Computed values

| Crystal | Symmetry | Case | Method | Result | expt. |
|---|---|---|---|---|---|
| Cd3B2Si3C2 | P-6m2 | - | DFT-PBE | density ρ 5.233 g/cm3; mean nearest-neighbor separation 2.160 Å; a-axis lattice constant 3.519 Å; mean first-shell distance at the Si site 2.077 Å | - |
| lithium scandium tetrafluoride (LiScF4) | R-3m | - | DFT-PBE | density ρ 3.080 g/cm3; mean nearest-neighbor separation 2.124 Å; a-axis lattice constant 3.723 Å; c-axis lattice parameter 17.23 Å; mean Sc-site bond distance (CN = 2) 2.000 Å | - |
| CdVO3 | Cmcm | Cmc21 symmetry before relaxation | DFT-r2SCAN | density ρ 4.307 g/cm3; mean nearest-neighbor separation 1.867 Å; a-axis lattice constant 5.535 Å; cell length b 11.09 Å; c-axis lattice parameter 5.312 Å; smallest separation between any cadmium atom and another atom 2.128 Å | - |
| bismuth tantalate (BiTaO4) | Cmc2_1 | - | DFT-PBE | density ρ 8.644 g/cm3; mean nearest-neighbor separation 2.040 Å; a-axis lattice constant 3.944 Å; cell length b 15.52 Å; c-axis lattice parameter 5.700 Å; mean Bi-site bond distance (CN = 9) 2.720 Å | BiTaO4 (phase not stated): density 9.149 g/cm³ (from XRD lattice parameters) |
| cubic perovskite potassium cadmium fluoride | - | - | DFT-PBE | density ρ 3.888 g/cm3; mean nearest-neighbor separation 2.418 Å; a-axis lattice constant 4.466 Å; mean Cd-site bond distance (CN = 6) 2.233 Å | - |
| Al4SeS3 | P-3m1 | ordering with P-3m1 symmetry, 0% of pairs unlike | PBE+D3(BJ) | density ρ 2.652 g/cm3; mean nearest-neighbor separation 2.348 Å; a-axis lattice constant 3.592 Å; c-axis lattice parameter 31.72 Å | - |
| In2GaNSb2 | Imm2 | - | DFT-PBE | density ρ 6.217 g/cm3; mean nearest-neighbor separation 2.322 Å; a-axis lattice constant 3.352 Å; cell length b 14.37 Å; c-axis lattice parameter 6.178 Å; mean N-site bond distance (CN = 4) 2.118 Å | - |
| Cu2Al3 | P-3m1 | - | DFT-r2SCAN | density ρ 4.758 g/cm3; mean nearest-neighbor separation 2.456 Å; a-axis lattice constant 4.099 Å; c-axis lattice parameter 4.990 Å; mean Cu-site bond distance (CN = 11) 2.608 Å | a = 4.106, c = 5.094 Å (τ3) |
| Fe3CoPd2 | P3m1 | - | DFT-PBEsol | density ρ 9.712 g/cm3; mean nearest-neighbor separation 2.520 Å; a-axis lattice constant 2.630 Å; c-axis lattice parameter 12.54 Å; mean Pd-site bond distance (CN = 12) 2.675 Å | - |
| AlB3N2As2 | Cm | - | DFT-r2SCAN | density ρ 4.487 g/cm3; mean nearest-neighbor separation 1.776 Å; a-axis lattice constant 11.56 Å; cell length b 3.141 Å; c-axis lattice parameter 5.445 Å; interaxial angle β in the conventional cell 117.3 degrees | - |
| Sr2HfZrO6 | Pmna | - | DFT-PBE | density ρ 6.392 g/cm3; mean nearest-neighbor separation 2.182 Å; a-axis lattice constant 5.846 Å; cell length b 8.213 Å; c-axis lattice parameter 5.854 Å | - |
| Ti2P3I3 | Pm | - | r²SCAN+D3(BJ) | density ρ 4.538 g/cm3; mean nearest-neighbor separation 2.514 Å; a-axis lattice constant 7.068 Å; cell length b 3.470 Å; c-axis lattice parameter 8.641 Å; interaxial angle β in the conventional cell 100.6 degrees | - |
| cubic CsO4Cl | F-43m | +0.8% biaxial strain in the (001) plane | DFT-PBE | density ρ 2.888 g/cm3; mean nearest-neighbor separation 1.788 Å; smallest first-neighbour distance of cesium 3.397 Å; d_max from Cs to its first coordination shell 3.442 Å; out-of-plane strain ε_⊥ for the (001) orientation -0.409 % | unstrained CsO4Cl (H0_2, Pnma): density 3.327 g/cm³ |
| NbZrVN3 | Fmm2 | - | DFT-PBE | density ρ 7.075 g/cm3; mean nearest-neighbor separation 2.108 Å; a-axis lattice constant 4.423 Å; cell length b 4.424 Å; c-axis lattice parameter 13.29 Å; mean V-site bond distance (CN = 6) 2.211 Å | - |
| Hf3ZrSe8 | Immm | - | DFT-PBE | density ρ 6.576 g/cm3; mean nearest-neighbor separation 2.632 Å; a-axis lattice constant 7.659 Å; cell length b 9.106 Å; c-axis lattice parameter 9.112 Å; mean Se-site bond distance (CN = 3) 2.672 Å | - |
| Ni2GeO4 | Fd-3m | +0.8% biaxial strain in the (001) plane | DFT-PBEsol | density ρ 6.075 g/cm3; mean nearest-neighbor separation 1.867 Å; smallest first-neighbour distance of germanium 1.801 Å; d_max from Ge to its first coordination shell 1.801 Å; out-of-plane strain ε_⊥ for the (001) orientation -0.834 % | - |